Calculations on the band of the Si-O stretch of OH bonded to Si (mixed with the Si-O stretch of O bonded to Hf and Si; the higher in wavenumber of 2 such; one mode per cell) at the reacting site after the step O-H* + O-HfBr3* → (O)2HfBr2* + HBr (earlier: HfBr4 binds at O-H and loses Br as HBr) on amorphous SiO<sub>2</sub> with a surface OH density of 4.1 nm⁻² (1.5 nm² cell) with GGA-PBEsol (remark: not checked against measurements; one small patch, and a learned potential made the glass; the product may have lower forms; rough, from few k-points) yield an infrared intensity (per cell, summed over both in-plane directions) of 400 km/mol.

Calculations on the band of the C-O stretch of CO bonded to Ru (one mode per cell) at the reacting site after the step Ni(CO)4 → Ni(CO)3* + CO* on clean Ru(0001) (1.0 nm² cell) with rev-vdW-DF2 (remark: not checked against measurements; the product may have lower forms) yield an infrared intensity (per cell, field normal to the surface) of 89 km/mol.

Calculations on the band of the skeletal bend at C bonded to three C and Ru (mixed with the skeletal bend at Ru bonded to five C and two Si; the lower in wavenumber of 2 such; one mode per cell) at the reacting site after the step Si-H* + Ru(EtCp)(dmpd) → Si-Ru(EtCp)* + Hdmpd (dmpd = 2,4-dimethylpentadienyl) on H–Si(100)(2×1) with one Si–H bond per dimer atom (1.2 nm² cell) with GGA-PBEsol (remark: not checked against measurements; the product may have lower forms) yield an infrared intensity (per cell, field normal to the surface) of 0.1 km/mol.